Computed values

Sc6GeAs3S2 [C2/m] | DFT (r2SCAN) | mean Sc Bader volume 11.0 Å³ | mean Ge Bader volume 29.7 Å³ | mean As Bader volume 29.3 Å³ | mean S Bader volume 26.4 Å³